First-principles data

PbFCl-type LaSeF by r2SCAN -> E_form -3.3 eV/atom
TlLuS2O8 (P-3) by r²SCAN+rVV10 (remark: without LO-TO splitting) -> top zone-centre optical mode 1275 cm-1